According to r2SCAN with independent particles and HSE06's gap, where absorption reaches 1 per μm, MgO₁₆Sb₂Ti₅ (Cmmm, No. 65) (remark: 0.57 eV above the gap) has a photon energy at which absorption reaches 1 per μm of 4.05 eV.